Computed values

additional F atom in a-Ti37Al27C36, in one cell, at the highest saddle of the easiest endless path, with nearby atoms Al 1.78, Ti 2.06, Al 2.21 Å away / r²SCAN (remark: a learned potential made the glass) / imaginary vibrational frequency of F in the fixed host (lowest of three modes): 83 cm⁻¹ / vibrational frequency of F in the fixed host (middle of three modes): 175 cm⁻¹ / vibrational frequency of F in the fixed host (highest of three modes): 493 cm⁻¹